formula; case; functional; remark; mean on-site electrostatic potential of layer 2 with respect to that of layer 1 (layers labeled from the bottom) [mV]; mean on-site electrostatic potential of layer 3 with respect to that of layer 2 (layers labeled from the bottom) [mV]; mean on-site electrostatic potential of layer 4 with respect to that of layer 3 (layers labeled from the bottom) [mV]; mean on-site electrostatic potential of layer 5 with respect to that of layer 4 (layers labeled from the bottom) [mV]; mean on-site electrostatic potential of layer 6 with respect to that of layer 5 (layers labeled from the bottom) [mV]
few-layer MoS2 (N = 6) with AbA BcB CaC BcB AbA BcB stacking; stacking notation starts at the bottom, capitals mark anions; HSE06 on r2SCAN+rVV10 geometries; not checked against measurements; -43.3; -50.2; 50.5; 50.4; -55.8